First-principles data

O12Pd3Rh4Sr in Im-3, cubic by r²SCAN -> principal component of the electric field gradient at the strontium site 0.00 ×10²¹ V/m², principal component of the electric field gradient at the rhodium site 5.02 ×10²¹ V/m², quadrupole asymmetry parameter for rhodium 0.00, principal component of the electric field gradient at the oxygen site -10.2 ×10²¹ V/m², quadrupole asymmetry parameter for oxygen 0.52, modulus of the oxygen nuclear quadrupole coupling e²Qq/h 6.29 MHz
Sc3RuCu2 in P4/mmm by r²SCAN -> principal component of the electric field gradient at the ruthenium site 5.41 ×10²¹ V/m², quadrupole asymmetry parameter for ruthenium 0.00, modulus of the ruthenium nuclear quadrupole coupling e²Qq/h 60.1 MHz, max. NQR freq. (Ru) 18.0 MHz, principal component of the electric field gradient at the copper site -0.87 ×10²¹ V/m², quadrupole asymmetry parameter for copper 0.00
CdLa2Rh2 in P4/mbm, tetragonal by r²SCAN -> principal component of the electric field gradient at the lanthanum site -7.33 ×10²¹ V/m², quadrupole asymmetry parameter for lanthanum 0.71, modulus of the lanthanum nuclear quadrupole coupling e²Qq/h 36.5 MHz, max. NQR freq. (La) 7.40 MHz, principal component of the electric field gradient at the rhodium site 8.84 ×10²¹ V/m², quadrupole asymmetry parameter for rhodium 0.34
Cl9Cs3Mo2 in P6_3/mmc, hexagonal by r2SCAN+U+rVV10 -> principal component of the electric field gradient at the molybdenum site -0.109 ×10²¹ V/m², quadrupole asymmetry parameter for molybdenum 0.04, modulus of the molybdenum nuclear quadrupole coupling e²Qq/h 0.058 MHz, max. NQR freq. (Mo) 0.017 MHz